First-principles data

At the GGA-PBE level, HfO9Sn3Ti2 in P4mm shows a formation enthalpy of -2.32 eV/atom.
According to GGA-PBE, C15 TaV2 in Fd-3m has a formation enthalpy of -0.11 eV/atom.
Measurements on Fe3C (Pnma) find a formation enthalpy of 25.1 kJ/mol (298 K). According to WC, cementite (Fe3C) in Pnma (remark: doubtful: it includes the strain energy of another functional's geometry) has a formation enthalpy of 0.01 eV/atom.
At the SCAN level, C2SiV in P3m1 (remark: doubtful: it includes the strain energy of another functional's geometry) shows a formation enthalpy of -0.09 eV/atom.
At the GGA-PBE level, Ba2Cl3Hf2N3 in P-4m2 shows a formation enthalpy of -1.36 eV/atom.
According to SevenNet-l3i5 (machine-learned potential), Cr2In in I4/mmm has a formation enthalpy of 0.23 eV/atom.
At the SevenNet-0+D3(BJ) (machine-learned potential) level, Ga4S2SeTe in P3m1 shows a formation enthalpy of -0.54 eV/atom.
At the GGA-PBE level, Fe3NiSc2Si4 in Pma2 shows a formation enthalpy of -0.71 eV/atom.
At the SCAN level, Ce2BiO2 in I4/mmm (remark: doubtful: it includes the strain energy of another functional's geometry) shows a formation enthalpy of -2.90 eV/atom.
At the PW91 level, SSeSn2 in R-3m shows a formation enthalpy of -0.49 eV/atom.
At the GGA-PBEsol level, MoNbSi2 in R-3m shows a formation enthalpy of -0.03 eV/atom.
According to PET-OMAD-S (machine-learned potential), HgSr3 in Fm-3m has a formation enthalpy of -0.10 eV/atom.
At the DFT-LDA level, NiRuSi2 in Pmn21 shows a formation enthalpy of -0.64 eV/atom.
At the PBE+D3 level, InGa7Se8 in P3m1 (remark: doubtful: it includes the strain energy of another functional's geometry) shows a formation enthalpy of -0.59 eV/atom.
According to r2SCAN meta-GGA, iron indium sulfide in Fd-3m (magnetic ordering: ferromagnetic) (remark: doubtful: it includes the strain energy of another functional's geometry) has a formation enthalpy of -0.67 eV/atom.
At the DFT-LDA level, BiGeSb3Te7 in P3m1 (remark: doubtful: it includes the strain energy of another functional's geometry) shows a formation enthalpy of -0.11 eV/atom.